Simulation summary

According to r2SCAN meta-GGA, La substituting for Sr complexed with a Ti vacancy defect in tetragonal strontium titanate (charge -3) (remark: such values missed their lab check) has an average initial-state O 1s core-level shift (CLS, binding-energy scale) from pristine bulk for 2 atoms in the shell 1.7 Å from the defect center, lower in value of the shell's 2 environments of -0.45 eV, an initial-state O 1s core-level binding energy shift relative to the pristine crystal for an atom 1.7 Å from the defect center (higher value of 2 inequivalent site types at that distance) of -0.41 eV, an O 1s XPS binding energy shift from the pristine host (initial-state approximation, one atom 3.1 Å away from the defect center) of 0.04 eV, an average initial-state O 1s core-level shift (CLS, binding-energy scale) from pristine bulk for 3 atoms in the shell 3.2 Å from the defect center, lower in value of the shell's 2 environments of -0.55 eV, an O 1s BE(defective) − BE(pristine), initial state only, 2-atom mean for the higher-valued of 2 kinds of site at 3.2 Å from the defect centre of 0.04 eV and an O 1s XPS binding energy shift from the pristine host (initial-state approximation, one atom 3.4 Å away from the defect center) of -0.11 eV.
According to r2SCAN ΔSCF on r2SCAN+rVV10 geometries, a surface Ta atom (bonded to 5 N, and to 2 C of the adsorbate; 0.7 Å below the adsorbate-free surface's top heavy atom) beside intact adsorbed CoCp2 on bare cubic TaN(100), distorted (coverage 0.65 per nm²) (remark: its lab check passed, but had no case like this; the thin slab distorts; the surface is metastable, as it has a lower form; partly dissociated, with a bond stretched by over 18%; the slab is probably too thin, so it may be 0.4 eV off; its calibration, in a metal, may not carry over) has an E$_{B}$(Ta 4f7/2) (E$_{F}$ = 0, calibrated to one experimental line) of 23.94 eV.
According to rev-vdW-DF2, gaseous Eu(diglyme)(hfac)3 (from the crystal with space group P21/c, 4 formula units per primitive cell, an ordered model of a disordered crystal) has a dipole moment μ of 8.66 D and a d$_{avg}$(Eu–O) of 2.444 Å.
At the r2SCAN on r2SCAN+rVV10 geometries level, an F atom (bonded to Hf of the surface) of reacted F2 (split into 2 × F (on Hf)) on hydroxyl-covered m-HfO$_{2}$($\bar{1}$11) with terminal OH at 2.3/nm², bridging OH at 2.3/nm² and H$_{2}$O at 2.3/nm² (coverage 0.76 per nm²) (remark: other products may be lower) shows an initial-state Bader charge of F (no core hole) of -0.71 e, a Bader charge on F in the core-hole state, including the charge of the hole of 0.03 e and an adsorbate's uptake of Bader electrons in response to core ionisation (overstates the charge transfer) of 0.26.